Calculated properties

pair of neutral Ge and Hf atoms in vacuum, Φ = V/V$_{C}$, with V$_{C}$ the bare-nucleus Coulomb repulsion, lowest electronic state found
functional: scalar-relativistic r2SCAN
remark: not checked against measurements
screening function at r = 0.8 Å: 0.0111
screening function at r = 0.9 Å: 0.00757

pair of neutral Zn and Lu atoms in vacuum, Φ = V/V$_{C}$, with V$_{C}$ the bare-nucleus Coulomb repulsion, lowest electronic state found
functional: scalar-relativistic r2SCAN
remark: not checked against measurements
screening function at r = 2.4 Å: 1.47e-05
screening function at r = 2.6 Å: -2.05e-05
screening function at r = 2.8 Å: -3.69e-05